MgRhGe3 (I4mm), constrained to the LaRhGe3 lattice | LAK | mean density of states in a window of roughly ±0.2 eV centred on EF: 0.330 states/eV per atom
Zn2Mn2AsSb (P4mm) | PBEsol | mean density of states in a window of roughly ±0.2 eV centred on EF: 0.688 states/eV per atom | spin polarisation in the vicinity of the Fermi level: 6.55 % | largest local magnetic moment (spin contribution): 2.794 μB
hcp Ru (P63/mmc) | LDA | mean density of states in a window of roughly ±0.2 eV centred on EF: 0.791 states/eV per atom
CoNiAu2Sn4 (C2/m), ε_biax = -4.5% in the (001) plane | SCAN | mean density of states in a window of roughly ±0.2 eV centred on EF: 0.408 states/eV per atom
nickel monosilicide (P213), constrained to the RuSi lattice | PBEsol | mean density of states in a window of roughly ±0.2 eV centred on EF: 0.412 states/eV per atom
HfSnSe4 (Cmmm) | PBE | mean density of states in a window of roughly ±0.2 eV centred on EF: 0.205 states/eV per atom
Li2PdIn (F-43m) | PW91 | mean density of states in a window of roughly ±0.2 eV centred on EF: 0.380 states/eV per atom | mean Fermi speed: 8.720 10⁵ m/s
ZrRe2Mo (P2/m), under 10 GPa pressure | LDA | mean density of states in a window of roughly ±0.2 eV centred on EF: 0.645 states/eV per atom | mean Fermi speed: 5.725 10⁵ m/s
rammelsbergite (nickel diarsenide) (Pnnm), ε_biax = +0.8% in the (001) plane | PBE | mean density of states in a window of roughly ±0.2 eV centred on EF: 0.425 states/eV per atom | total energy per atom referenced to zero strain: 1.237 meV/atom | mean in-plane stress σ∥ (positive = tensile): 1.530 GPa
Co3N (P6322) | AM05 | mean density of states in a window of roughly ±0.2 eV centred on EF: 1.250 states/eV per atom | spin polarisation in the vicinity of the Fermi level: -52.84 % | largest local magnetic moment (spin contribution): 0.976 μB
SrCaRu2O6 (Imm2) | r²SCAN+rVV10 | mean density of states in a window of roughly ±0.2 eV centred on EF: 0.285 states/eV per atom | spin polarisation in the vicinity of the Fermi level: -99.87 % | largest local magnetic moment (spin contribution): 1.459 μB
RbLaRu2O6 (P4/mmm) | PBE | mean density of states in a window of roughly ±0.2 eV centred on EF: 0.696 states/eV per atom | spin polarisation in the vicinity of the Fermi level: 9.77 % | largest local magnetic moment (spin contribution): 0.277 μB
CoNiSi4 (P4/mmm) | PBE | mean density of states in a window of roughly ±0.2 eV centred on EF: 0.185 states/eV per atom
IrAl (Pnma), on the lattice of IrSi | LAK | mean density of states in a window of roughly ±0.2 eV centred on EF: 0.418 states/eV per atom
Si3C2 (R3m), -4.5% biaxial strain in (0001), no Poisson relaxation | GFN1-xTB (tight binding) | mean density of states in a window of roughly ±0.2 eV centred on EF: 0.156 states/eV per atom
TiMoAl4 (Amm2) | PBE | mean density of states in a window of roughly ±0.2 eV centred on EF: 0.659 states/eV per atom
hcp rhenium (P63/mmc), ε_biax = +2% in the (11-20) plane | PBE | mean density of states in a window of roughly ±0.2 eV centred on EF: 0.825 states/eV per atom | total energy per atom referenced to zero strain: 24.30 meV/atom | mean in-plane stress σ∥ (positive = tensile): 12.75 GPa
YMg3 (Fm-3m), at 3 GPa | optB88-vdW | mean density of states in a window of roughly ±0.2 eV centred on EF: 0.449 states/eV per atom | mean Fermi speed: 6.368 10⁵ m/s
Ba2FeMoSe6 (I4/m) | PBEsol (remark: doubtful: the average over energy may be far from the value at the Fermi level itself, and can even change the other way) | mean density of states in a window of roughly ±0.2 eV centred on EF: 0.507 states/eV per atom
AuInS2, sheet, on the lattice of AuInSe2 | PBE (remark: doubtful) | mean density of states in a window of roughly ±0.2 eV centred on EF: 0.141 states/eV per atom
Li2MgMnPd4 (R-3m), ε_biax = -1.2% in the (0001) plane | PBEsol | mean density of states in a window of roughly ±0.2 eV centred on EF: 0.248 states/eV per atom | spin polarisation in the vicinity of the Fermi level: -3.40 % | largest local magnetic moment (spin contribution): 3.802 μB | total energy per atom referenced to zero strain: 3.021 meV/atom | mean in-plane stress σ∥ (positive = tensile): -2.781 GPa
CdInNH2 (P-6m2) | rev-vdW-DF2 | mean density of states in a window of roughly ±0.2 eV centred on EF: 0.331 states/eV per atom
HfZrTi2Si4 (Pmmm), at 20 GPa | rSCAN | mean density of states in a window of roughly ±0.2 eV centred on EF: 0.476 states/eV per atom
1T-TaSe2 (P-3m1), -4.5% biaxial strain in the (0001) plane | LDA | mean density of states in a window of roughly ±0.2 eV centred on EF: 0.455 states/eV per atom | mean Fermi speed: 6.522 10⁵ m/s | total energy per atom referenced to zero strain: 50.24 meV/atom | mean in-plane stress σ∥ (positive = tensile): -9.273 GPa